Simulation summary

## La2MgPdO6 (lanthanum magnesium palladium oxide) [No. 14]
r²SCAN results
phonon contribution to the Helmholtz free energy (T = 50 K): 61 meV/atom
phonon contribution to the Helmholtz free energy (T = 100 K): 59 meV/atom
phonon contribution to the Helmholtz free energy (T = 200 K): 50 meV/atom
phonon contribution to the Helmholtz free energy (T = 298 K): 32 meV/atom
phonon contribution to the Helmholtz free energy (T = 600 K): -59 meV/atom
phonon contribution to the Helmholtz free energy (T = 1000 K): -236 meV/atom